Computed values

- Ce4IrO9 [Fmmm]: r²SCAN formation energy -3.20 eV per atom
- TiTa6WP8 [Cmm2]: r²SCAN formation energy -0.99 eV per atom
- Si8O17 [Cmm2]: r²SCAN formation energy -2.86 eV per atom
- wurtzite ZnO [P63mc]: r²SCAN formation energy -1.64 eV per atom [observed: formation enthalpy -348.28 kJ/mol (zincite, 298 K)]
- V4Mn5Co [P2/m]: r²SCAN formation energy -0.03 eV per atom
- Li2Al2VO5 [P-1]: r²SCAN+U formation energy -2.82 eV per atom
- Ba2Sr2Cu2MgScO5TeSeF [P4/nmm]: HSE06+D3 formation energy -2.59 eV per atom
- Ti14W4B4C17 [P-3m1]: r²SCAN formation energy -0.75 eV per atom
- Gd2YO3BrF2 [P-3m1]: r²SCAN+rVV10 formation energy -3.83 eV per atom
- Ni16Ag3Cd3As7 [R3m]: r²SCAN formation energy -0.16 eV per atom
- Ge2P2Se6 [R-3]: r²SCAN+rVV10 formation energy -0.15 eV per atom
- Pd3S8 [R-3]: r²SCAN+rVV10 formation energy -0.25 eV per atom
- ScHf2N3 [P-3m1]: r²SCAN formation energy -2.04 eV per atom
- Mo3Ir3Ga [P63/m]: r²SCAN+rVV10 formation energy -0.21 eV per atom
- TiTaO3F3 [Pnma]: r²SCAN+rVV10 formation energy -3.44 eV per atom
- PdSnTe3 [R-3m]: r²SCAN+rVV10 formation energy -0.31 eV per atom
- LiSmSi [P4/nmm]: r²SCAN+rVV10 formation energy -0.62 eV per atom
- GaAsO4 [C2221]: r²SCAN formation energy -1.64 eV per atom [observed: GaAsO4 (P3121): formation enthalpy -240.6 kcal/mol, or -1.739 eV/atom (298 K)]
- Mg2As2O7 [P21/c]: r²SCAN formation energy -2.05 eV per atom
- Re3Si4Te3 [Im-3m]: r²SCAN+rVV10 formation energy 0.06 eV per atom
- CaIr [I41/amd]: r²SCAN formation energy -0.39 eV per atom
- BaSc3Ru2Ge [I4/mmm]: r²SCAN formation energy -0.69 eV per atom
- Na2HgGeO4 [C2/c]: r²SCAN formation energy -1.47 eV per atom
- Hf2Mn4Si5 [Ibam]: r²SCAN formation energy -0.56 eV per atom